First-principles data

Task: estimate the DFT-r2SCAN result for AmB4O8 (space group C2/c, monoclinic).
Answer: energy above hull 16 meV/atom, cohesive energy 6.48 eV/atom, density 6.19 g/cm³ and formation energy with spin-orbit coupling -2.674 eV/atom